First-principles data

Calculations on Cd<sub>3</sub>SSe<sub>2</sub> in No. 146 (under biaxial strain of +1% in the (0001) plane) with Stillinger-Weber (force field) yield a volume per atom of 27 Å3/atom.